| formula | symmetry | functional | result |
|---|---|---|---|
| barium silver arsenide BaAgAs | P6_3/mmc | r2SCAN+rVV10 | average phonon frequency of the Ba atoms 85 1/cm; average phonon frequency of the Ag atoms 93 1/cm; average phonon frequency of the As atoms 133 1/cm |
| Al2 Cd1 S3 Se1 | P1 | DFT (r2SCAN) | average phonon frequency of the Cd atoms 98 1/cm; average phonon frequency of the Al atoms 327 1/cm; average phonon frequency of the Se atoms 151 1/cm; average phonon frequency of the S atoms 255 1/cm |